DFT results

r2SCAN+rVV10//rev-vdW-DF2 predicts that HF adsorbate on RuSi(110) in the CsCl structure, terminated by both Ru and Si, carrying 10.3 preadsorbed F per nm² (0.97 nm² cell) (remark: the same calculation in rev-vdW-DF2 missed its lab check on clean surfaces; the surface itself rearranges; the layer rearranges into a lower form than its reference; the layer has a lower arrangement that the search missed; the search may have missed a lower arrangement of the layer; may include a further rebuilding of the surface; the layer is metastable; it binds differently on the clean surface) has a weakening of adsorption relative to the clean surface (positive if weaker) of -0.41 eV. r2SCAN+rVV10//rev-vdW-DF2 predicts that the step in which adsorbed NH$_{2}$ and adsorbed O react to give adsorbed NH and adsorbed OH on Hf/N-terminated HfN(100) (remark: not checked against measurements) has a reaction energy for separately adsorbed reactants and products of 0.44 eV. r²SCAN predicts that a Zn atom (bonded to 4 O at 1.92 to 2.14 Å) in In-Ga-Zn oxide (amorphous, 3:2:1 metal atomic ratio) (defect-free, quenched sample 3) (remark: such values missed their lab check; a learned potential made the glass) has a ⁶⁷Zn quadrupole coupling C_Q (eQV_zz/h) of 24.6 MHz and a quadrupolar asymmetry of 0.52. r2SCAN on HSE06 geometries predicts that Zn on Si's site next to interstitial Cr in diamond cubic Si (Fd-3m) (charge +1, spin 3/2, about C3v symmetry, nucleus: Si with 3 Si at 2.36 Å, 1 Zn at 2.55 Å and 1 Cr at 2.61 Å, 2.61 Å from the atom with the most spin, mean of 3 alike) (remark: may be spin-contaminated; the isotropic part lacks core polarization) has an isotropic part of the ²⁹Si hyperfine tensor of 22.7 MHz and an A$_{dip}$(²⁹Si) (A∥ = A$_{iso}$ + 2A_dip) of 4.95 MHz. r2SCAN ΔSCF on HSE06 geometries gives an O atom (bonded to 1 H at 0.99 Å and 2 Al at 1.86 to 1.87 Å; bonded to the added H; 1.3 Å into the amorphous Al2O3 from the interface at the N face (000-1) of GaN) at interstitial H (charge +1; 2.1 Å into the amorphous Al2O3 from the interface at the N face (000-1) of GaN) in a stack of Al$_{2}$O$_{3}$ film on the GaN(0001) substrate (remark: atoms' shifts narrowly missed their lab check; one small model of the interface; the glass has partly ordered; includes a wider rearrangement of the stack) an O 1s BE shift vs. the same atom without the defect of 2.05 eV. r2SCAN+rVV10 gives a BaTiO$_{3}$–BaSnO$_{3}$ perovskite superlattice with (111) orientation (3 and 1 cation planes in turn, stress-free, space group C2, pseudocubic axes a ≤ b ≤ c) (remark: not checked against measurements) a lattice parameter a of 4.012 Å, a lattice parameter b of 4.029 Å, a unit-cell edge length c of 4.029 Å, a V per formula unit of 65.12 Å3, an average inter-octahedral bond angle at the shared anions of 176.5 deg and a max. cell-angle deviation from 90° of 0.1 deg. LAK ΔSCF on r2SCAN geometries predicts that a Zn atom (neighbours O at 1.96, 1.98 and 1.99 Å; H at 1.64 Å; nearest metal Zn at 2.97 Å; 1.64 Å from the defect) at interstitial H (charge -1; as H on metal; nearest metals Zn at 1.6 Å, Zn at 1.7 Å, Ga at 3.0 Å, Ga at 3.1 Å and Zn at 3.6 Å) in In-Ga-Zn oxide (amorphous, 1:1:4 metal atomic ratio) (remark: not checked against measurements; a learned potential made the glass; usually not the lowest form at this charge; without the cell's charged background, about 0.2 eV higher per unit of positive charge) has a ΔBE(Zn 2p) relative to the Zn mean in the defect-free film of -0.11 eV. HISS predicts that the (Be$_{\mathrm{Ga}}$–Mg$_{\mathrm{Ga}}$) defect complex in wurtzite GaN (P6$_{3}$mc, No. 186) (net spin 1 μB at charge -1 and 0 μB at charge -2) (remark: the pair isn't bound at some charges; this method missed its lab check) has a (1-/2-) level relative to the valence band maximum of 1.31 eV and a (1-/2-) level's depth below the conduction band minimum of 2.75 eV. GGA-PBEsol predicts that H diffusion along the coincident-site Ir(111)/SiO$_{2}$(0001) heterointerface (O-terminated α-quartz SiO$_{2}$) (matched at 13:4 surface cells, rotated by 13.9°, SiO2 strained by -0.4% and -0.4%) (remark: the same calculation in r2SCAN missed its lab check; an idealized interface) has an excess energy of H on a substitutional site over the most favorable H configuration there of 1.20 eV and an excess energy of H on an interstitial site over the most favorable H configuration there of 0.00 eV. PBEsol on HSE06 geometries gives Al on Ge's site next to F on O's site in α-quartz GeO2 (P3121) (charge -1, spin 1/2, about C1 symmetry, nucleus: O with 1 Ge at 1.71 Å and 1 Al at 1.74 Å, 3.23 Å from the atom with the most spin) (remark: this charge is never the stable one) a ¹⁷O A$_{iso}$ of -25.7 MHz, a ¹⁷O anisotropic hfi parameter (A∥ − a)/2 of -0.83 MHz, a ¹⁷O quadrupole coupling constant of -6.61 MHz and a spin-up minus spin-down electron count in the atom's Voronoi cell of 0.019 electrons. rev-vdW-DF2 predicts that Al(C$_{2}$H$_{5}$)$_{2}$* + NiCl$_{2}$* -> Al(C$_{2}$H$_{5}$)$_{2}$Cl* + NiCl* on Al-terminated Ni$_{2}$Al$_{3}$ (10$\bar{1}$1) (remark: this method puts whole depositions too far uphill) has a reaction energy for separately adsorbed reactants and products of -0.09 eV. r²SCAN predicts that an In atom (bonded to 6 O; 3.88 Å from the defect) at interstitial H (charge +1; as a hydroxyl; nearest metals In at 2.6 Å, In at 2.8 Å, In at 2.9 Å, In at 2.9 Å and In at 3.1 Å) in amorphous indium-zinc oxide (5:1 In:Zn) (remark: not checked against measurements; a learned potential made the glass; without the cell's charged background, about 0.2 eV higher per unit of positive charge; with the core hole its sign may differ) has an initial-state In 1s binding energy relative to the average for indium in the defect-free film of -0.37 eV and a defect-induced initial-state shift in the In 1s binding energy of the same atom of -0.11 eV. HSE06 on r2SCAN geometries gives an O atom (bonded to 4 In; 2.52 Å from the defect) at interstitial H (charge -1; as H on metal; nearest metals In at 1.8 Å, Ga at 2.1 Å, In at 2.7 Å, In at 2.9 Å and In at 3.3 Å) in amorphous In-Ga oxide (In:Ga = 3:1) (remark: such values missed their lab check; a learned potential made the glass; usually not the lowest form at this charge) a ¹⁷O C_Q of -2.22 MHz. HSE predicts that the (La$_{\mathrm{Zr}}$–Y$_{\mathrm{Zr}}$) defect complex in HfZrO$_{4}$ (Pc, No. 7) (polar orthorhombic phase, Hf and Zr in alternate (001) planes, charge -1, spin 1/2, about C1 symmetry, nucleus: Zr with 7 O at 2.05 to 2.21 Å, 3.11 Å from the atom with the most spin) (remark: this charge is never the stable one) has a ⁹¹Zr quadrupole coupling constant C$_{Q}$ of 12.4 MHz, a η$_{EFG}$ of 0.88, a spin-up minus spin-down electron count in the atom's Voronoi cell of -0.006 electrons, a net s-electron spin within the atom's projector augmented-wave sphere of -0.001 electrons and a N$_{d}$↑ − N$_{d}$↓ in the atom's PAW sphere of -0.004 electrons. rev-vdW-DF2 gives solid Zr(C6H6NO)2(OiPr)2 (C6H6NO has SMILES Cc1cccc([O-])n1) (molecular crystal, space group P21/c, 8 formula units per primitive cell, hypothetical packing copied from the Ti analogue) a ρ$_{calc}$ of 1.387 g/cm³ and a length of the unique-axis lattice vector of 13.399 Å. HSE predicts that a substitutional S on the site of a threefold N with two Si and one Ga neighbours, near the Si$_{3}$N$_{4}$/polar GaN interface (1.3 Å into the amorphous Si3N4 from interface 1, the Ga face, (0001), of GaN against Si3N4) (remark: one site in one model; not checked against measurements) has a passivation reaction energy (negative if exothermic) exchanging atoms with orthorhombic S8 and N2 molecules (Fermi level at mid-gap of GaN) of -0.70 eV. HSE06 ΔSCF on r2SCAN+rVV10 geometries gives a C atom (bonded to 3 H and C; 0.4 Å below the adsorbate-free surface's top heavy atom; one of 2 alike) of intact adsorbed AlEt3 on dried a-SiO$_{2}$ with strained, exposed Si atoms and 1.4 free OH groups per nm² (coverage 0.69 per nm²) (remark: its lab check passed, but had no case like this; one small patch, and a learned potential made the glass; the surface is metastable, as it has a lower form; at best metastable, as a reacted form is lower) a C 1s BE (vs. E$_{vac}$ of the adsorbate-free surface, one-point calibration to experiment) of 289.57 eV. HSE06-D3(BJ)//r2SCAN+rVV10 predicts that the reaction I* + H* → HI(g) (recombinative desorption) at two top atoms that face each other across a trough (Ge-I and Ge-H) on otherwise H-covered Si(110) (1.25 nm² cell) (remark: r2SCAN+rVV10 missed its lab check on barriers; no saddle was found) has an activation energy of 2.83 eV. r2SCAN on r2SCAN+rVV10 geometries predicts that the reaction Ta-N + CH3OH → Ta-OCH3 + H-N of one molecule with one Ta-N bond in amorphous Ta$_{3}$N$_{5}$ network (at one 1.98 Å bond picked for a low transition state, with the attacked Ta bonded to 5 N, and the leaving N to 3 Ta at angles of 95° and 159° to the bond) (remark: the same calculation in r2SCAN+rVV10 missed its lab check on reaction energies; a learned potential made the glass; the search is unsure in glasses with a metal; the attacked bond doesn't fully break) has a ΔE$_{r}$ with respect to the isolated gas molecule and the empty glass host (exothermic if < 0) of 1.12 eV. HSE06 on r2SCAN geometries gives an In atom (bonded to 6 O; 3.17 Å from the defect) at interstitial H (charge +1; as a hydroxyl; nearest metals Ga at 2.4 Å, In at 2.5 Å, Zn at 2.6 Å, Zn at 2.7 Å and In at 3.2 Å) in In-Ga-Zn oxide (amorphous, 2:1:3 metal atomic ratio) (remark: such values missed their lab check, which had only other elements; a learned potential made the glass; includes a lasting rearrangement of the glass) a ¹¹⁵In quadrupolar coupling constant C_Q of -213 MHz. r2SCAN+rVV10 predicts that layered hexagonal (held flat) AlN with Be on 4.17% of the cation sites and Si on 4.17% of the cation sites (stress-free, one quasi-random Al44Be2Si2N48 cell) (remark: not checked against measurements) has a lattice parameter a of 3.264 Å and a cell parameter c of 4.145 Å. transition-state theory on PBEsol with r2SCAN+rVV10's prefactor gives a single Ag adatom at a close-packed step of Au(100) (remark: the same calculation in r2SCAN+rVV10 missed its lab check on barriers) a single-path rate of adatom descent at the step via the hopping mechanism at 25 °C of 0.24 s⁻¹, a single-path rate of adatom descent at the step via the hopping mechanism at 100 °C of 100 s⁻¹, a single-path rate of adatom descent at the step via the hopping mechanism at 250 °C of 98000 s⁻¹ and a single-path rate of adatom descent at the step via the hopping mechanism at 400 °C of 4.5e+06 s⁻¹. harmonic transition-state theory on r2SCAN+rVV10//rev-vdW-DF2 gives Mo(C$_{6}$H$_{6}$)(CO)$_{3}$* + O* → Mo(C$_{6}$H$_{6}$)(CO)$_{2}$* + CO$_{2}$* on Mo(110) predosed to 9.1 O per nm² (1.75 nm² cell) (remark: the same calculation in rev-vdW-DF2 missed its lab check on clean surfaces' barriers; the barrier may be far too high, as the path may not begin at the reactant's lowest pose; may be too fast, as any rise to the separated fragments isn't counted) a common logarithm of the rate constant of the forward reaction in s⁻¹ per site, at 200 °C and unit coverages of -37.9, a common logarithm of the rate constant of the forward reaction in s⁻¹ per site, at 300 °C and unit coverages of -29.0 and a common logarithm of the rate constant of the forward reaction in s⁻¹ per site, at 400 °C and unit coverages of -22.7. RPBE//rev-vdW-DF2 predicts that the reaction Pt(CH3)3(Cp)* → Pt(cyclo[CCHCHCHCH])(CH3)3* + H* on Si-terminated PtSi(011) (axes b < a < c) precovered with 5.7 I per nm² (1.58 nm² cell) (remark: the layer rearranges into a higher form than its reference, and a lower one may exist) has an energy of the activated complex relative to the reactant in the gas phase of 3.66 eV. r2SCAN+rVV10 predicts that a ferroelectric o-phase (Pca21) ZrO$_{2}$ (111) layer between two grounded Ru (0001) contacts (6 cation planes thick, hcp Ru strained to fit the film, abrupt single-domain model, polarization counted from cubic fluorite, with 1/2 O removed and 1/2 F added for each outermost cation at its top interface, polarized toward the top interface) (remark: not checked against measurements) has a top-contact Schottky barrier for electrons minus that of the stoichiometric contact of -0.12 eV. rev-vdW-DF2 + harmonic transition-state theory predicts that N diffusion toward the bulk at the Si/Ti-terminated (131) face of TiSi$_{2}$ in the C54 phase (axes a < b < c, the most weakly bound atom of an adsorbed layer of 9.5 N atoms/nm² (7 per cell), with the others left on the surface, from its most stable site on the surface to that up to 2.15 Å deep) (remark: not checked against measurements; the layer reconstructs the surface, and other reconstructions may be lower; a lower route may have been missed) has a log10 k (k in s⁻¹) at 200 °C of -4.5, a log10 k (k in s⁻¹) at 300 °C of -1.5 and a log10 k (k in s⁻¹) at 400 °C of 0.7. ωB97M-V with measured sublimation enthalpies and rev-vdW-DF2's formation energy of the solid gives the reaction 1/2 [ScI3]2(g) + 4 SiCl4(g) + 7/2 H2(g) → ScSi(s) + 3 SiCl3I(g) + 7 HCl(g) (remark: this method missed its lab check) a ΔH_298K for the reaction of 6.58 eV. HSE06 on r2SCAN geometries gives O substituting for P at the In core of a 30° Shockley partial in cubic InP (F$\bar{4}$3m, No. 216) (Burgers vector 1/6⟨112⟩, line along ⟨110⟩, glide plane (111), core structure: glide set, with its core atoms paired along the line, one defect per 16.7 Å of line) (remark: the same calculation in r2SCAN missed its lab check in Si; includes the potential of a charged line, which depends on the cell) a binding energy to the dislocation (positive = attractive) at a Fermi level 0.83 eV above the VBM of 0.81 eV and a binding energy to the dislocation (positive = attractive) at a Fermi level 1.33 eV above the VBM of 0.62 eV. rev-vdW-DF2 predicts that the surface reaction CH$_{3}$OH(ads) → CH$_{2}$OH(ads) + H(ads) on Cp-covered Ir(211) (1.6 Cp nm⁻²) (1.82 nm² cell) (remark: this method missed its lab check on clean surfaces' barriers; the clean surface's cell may differ in width) has a transition-state destabilisation relative to the clean surface, both energies referenced to the gas (positive = less stable) of 0.15 eV. r²SCAN predicts that an O atom (bonded to 3 In and 1 Zn at 2.06 to 2.20 Å) in amorphous indium-zinc oxide (1:2 In:Zn) (defect-free, quenched sample 7) (remark: such values missed their lab check; a learned potential made the glass) has a ¹⁷O C_Q of -0.89 MHz and a quadrupolar asymmetry of 0.34. r²SCAN predicts that a Si dangling bond (backed by one Ge, one O and one Si) with added H near the interface of SiO2 on Si0.5Ge0.5(001) strained to Si (0.7 Å into the Si0.5Ge0.5 from interface 2) (remark: one site in one model; shallow levels aren't counted; a lower structure may be missing) has a charge state stable throughout the band gap of Si$_{0.5}$Ge$_{0.5}$ of 0.00 e. r²SCAN gives O-doped cubic BN (F-43m) with 3.12% of the N sites substituted (2.7×10²¹ cm⁻³) (periodic array of neutral dopants, at the undoped r2SCAN lattice, no spin-orbit coupling) (remark: not checked against measurements; the mass is rough, as the band is strongly mixed) a v$_{doped}$/v$_{undoped}$ (band velocity at the Fermi surface, supercell folding corrected) of 0.95.